Calculated properties

Crystal & Space group & Functional & Imaginary part of the interband dielectric function at 3 eV & Imaginary part of the interband dielectric function at 5 eV \\
\hline
Y$_2$RhIr$_3$P$_4$ & #115 & r2SCAN & 13 & 8.7 \\